Computed values

We ran SCAN on Si3GeS4Se4 [No. 44] (remark: doubtful: it includes the strain energy of another functional's geometry) and found that its energy of mixing from SiSSe and GeSSe in the Cmmm structure is 1.472 meV/atom.